DFT results

## cubic cadmium sulphide (space group F-43m), aluminum at an interstitial site
a hydrogen-like model (on r2SCAN's band mass) results
remark: a hydrogen-like estimate
defect's donor level, below the conduction-band bottom: 0.03 eV
defect's deepest level, from the nearer band edge: 0.24 eV

## tetragonal LiTcSn4 (space group I4/mcm)
r2SCAN+rVV10 results
shear modulus: 41 GPa
Young's modulus: 104 GPa

## AgIn24As7Se24 (space group P1)
r2SCAN+rVV10 results
density: 5.41 g/cm³
energy above competing phases: 54 meV/atom
cohesive energy: 3.26 eV/atom

## Zr3Sb (space group I-4)
r2SCAN results
energy of the cheapest swap of two unlike atoms: 2.48 eV

## orthorhombic CsErZnTe3 (space group Cmcm)
HSE06 results
remark: 4f levels left out
computed band gap: 2.2 eV
measured: band gap 2.12 eV (approximate value)

## Hf3Ge (space group P42/n), (121) surface
r2SCAN results
work function: 3.9 eV

## CdGeO3 ilmenite (space group R-3)
r2SCAN+rVV10 results
density: 6.90 g/cm³
energy above competing phases: 1 meV/atom
cohesive energy: 4.49 eV/atom
measured: CdGeO3 (diopside type, C2/c): density 5.7 g/cm³ (direct density measurement)

## monoclinic BaW2O6 (space group C2/m)
r2SCAN+U results
remark: the magnetic order is undecided
net moment: 0.2 μB per atom